First-principles data

| Crystal | Symmetry | Case | Method | Remark | Result |
|---|---|---|---|---|---|
| BeIn2SiN4 | No. 121 | - | r²SCAN+D3(BJ) | - | hole mass (harmonic mean over directions) 0.447 m_e |
| LiGeBiTe3 | No. 156 | - | LDA | - | hole mass (harmonic mean over directions) 0.332 m_e |
| CsRbH2Br3Cl | C2 | - | SCAN+rVV10 | - | hole mass (harmonic mean over directions) 1.164 m_e; energy of mixing from CsRbH2Cl4 and CsRbH2Br4 in the I422 structure -2.138 meV/atom |
| Hf2TiSnS8 | C2/m | sheet, 1 layer | r²SCAN | - | hole mass (harmonic mean over directions) 0.361 m_e |
| KCaBiI6 | No. 149 | - | PBEsol | doubtful | hole mass (harmonic mean over directions) 2.248 m_e |
| Mg2AgInSe4 | No. 8 | - | HSE06 | doubtful | hole mass (harmonic mean over directions) 0.500 m_e |
| BaRa3Te4 | Pm-3m | - | mTASK | - | hole mass (harmonic mean over directions) 0.547 m_e |
| InAl2NP2 | Imm2 | - | SG4 | doubtful | hole mass (harmonic mean over directions) 0.532 m_e |
| Rb2Se5 | C2/m | - | r²SCAN | - | hole mass (harmonic mean over directions) 0.537 m_e |
| Sc2HfO5 | No. 63 | - | PBEsol | - | hole mass (harmonic mean over directions) 1.530 m_e |
| Ba2SrCaSeS3 | No. 6 | - | r²SCAN-L | - | hole mass (harmonic mean over directions) 0.662 m_e |
| MgBi2Te4 | R-3m | sheet, 2 layers | r²SCAN+D3(BJ) | - | hole mass (harmonic mean over directions) 1.568 m_e |
| Lu4Zr3TiO14 | R-3m | - | optB88-vdW | doubtful | hole mass (harmonic mean over directions) 0.712 m_e |
| Sn2HfF8 | No. 12 | 2D form, number of layers: 1 | rVV10 | doubtful | hole mass (harmonic mean over directions) 1.795 m_e |
| InGa3V4O16 | No. 5 | - | mBJ | doubtful | hole mass (harmonic mean over directions) 1.692 m_e |
| Mg5VO6 | No. 12 | - | r²SCAN+D3(BJ)-ATM | doubtful | hole mass (harmonic mean over directions) 5.522 m_e |
| Zn8Te3Se5 | No. 8 | - | GLLB-SC | - | hole mass (harmonic mean over directions) 0.395 m_e |
| SrCaY4O8 | No. 216 | - | OFR2 | - | hole mass (harmonic mean over directions) 1.596 m_e; energy of mixing from SrY2O4 and CaY2O4 in the Fd-3m structure 2.328 meV/atom |
| Bi2Sb2STe5 | No. 8 | 2D form, number of layers: 1 | rev-vdW-DF2 | - | hole mass (harmonic mean over directions) 0.443 m_e |
| HgIn2PbI3Cl | No. 8 | - | PBEsol | - | hole mass (harmonic mean over directions) 0.600 m_e; energy of mixing from HgIn2PbCl4 and HgIn2PbI4 in the C2/m structure -4.589 meV/atom |
| H2P2ZrO6 | No. 147 | 2D form, number of layers: 1 | r²SCAN+D3(BJ) | doubtful | hole mass (harmonic mean over directions) 6.508 m_e |
| CaPbBi2As2O12 | No. 5 | - | MS-PBEl | - | hole mass (harmonic mean over directions) 0.823 m_e |
| Mg2MnCl6 | No. 12 | 2D form, number of layers: 1 | rVV10 | - | hole mass (harmonic mean over directions) 1.802 m_e; largest spin moment on one atom 4.484 μB |
| CaPb2SnTe3S | No. 6 | - | HSE06 | - | hole mass (harmonic mean over directions) 0.152 m_e; energy of mixing from CaPb2SnTe4 and CaPb2SnS4 in the P2/m structure 34.96 meV/atom |